Computed values

Task: estimate the PET-OMat corrected by r²SCAN+U, by classical dynamics at 300 K result for Co$_{2}$P$_{5}$O$_{16}$ (P2/c).
Answer: coefficient of linear thermal expansion (CLTE) at 300 K from MD simulations using a DFT-corrected machine-learning potential 6.8 ppm/K

Task: estimate the PET-OMat corrected by r²SCAN, by classical dynamics at 300 K result for NiGeO$_{3}$ (R-3).
Answer: coefficient of linear thermal expansion (CLTE) at 300 K from MD simulations using a DFT-corrected machine-learning potential 9.4 ppm/K